Crystal	Case	Theory	Remark	Migration barrier of the pair of substitutional S and a vacancy on Mo sites (along [010]) [eV]	Migration barrier of the pair of substitutional S and a vacancy on Mo sites (along [-100]) [eV]	Migration barrier of the S interstitial or interstitialcy (along [010]) [eV]	Migration barrier of the S interstitial or interstitialcy (along [-100]) [eV]
S diffusion along the coincidence interface of Mo(001) with TiN(001)	matched at 8:9 surface cells, rotated by 45°, TiN strained by -0.7% and -0.7%	r²SCAN	this method missed its lab check; an idealized interface	2.07	2.07	1.39	1.39